With HSE, we obtain for ordered Ba₁.₅Sr₂.₅CaZn [Imm2, No. 44] a formation enthalpy of 0.0 eV/atom. Calculations on CrRu₅ [Amm2, No. 38] with MACE-MPA-0 (machine-learned potential) yield a formation enthalpy of 0.0 eV/atom. Calculations on ordered In₀.₈Al₀.₂P₀.₄Sb₀.₆ [Imm2, No. 44] with r²SCAN yield a formation enthalpy of -0.3 eV/atom. Calculations on a sheet of Ga2S3 [Cmc21] (1 layer) with rVV10 yield a formation enthalpy of -0.7 eV/atom. Calculations on La3YTe4O4 [C2] with r2SCAN+rVV10 (remark: doubtful: it includes the strain energy of another functional's geometry) yield a formation enthalpy of -2.6 eV/atom. Calculations on cation-ordered rock-salt Li₃NbO₄ with HSE (remark: doubtful: it includes the strain energy of another functional's geometry) yield a formation enthalpy of -2.6 eV/atom. Calculations on In₅Lu₃ [Cmmm, No. 65] with GGA-PBEsol yield a formation enthalpy of -0.4 eV/atom. Calculations on an isolated sheet of Cl₂HLa [R3m, No. 160] (layer count 1) with r2SCAN+D3(BJ) yield a formation enthalpy of -2.1 eV/atom.